Computed values

Within HSE06, ordered Ag₂CdIn₀.₅Ga₀.₅ (Cmmm, #65) is found to have a calculated bandgap energy of 0.00 eV.
Within LDA, Ti₈Mo₂CuNi (I4/mmm, #139) (remark: doubtful: it includes the strain energy of another functional's geometry) is found to have an E_f of -0.09 eV/atom.
Within vdW-DF-C09, TiAu₅ (Cmmm, #65) is found to have a density of states within about 0.2 eV of the Fermi energy of 0.759 states/eV per atom, a spin polarization P close to the Fermi level of 27.65 % and a maximum local spin moment of 0.492 μB.
Within TM, Be3ZnS2Se2 (R3m) (-3% biaxial strain in the (0001) plane) is found to have a cell volume per atom of 16.0 A^3/atom.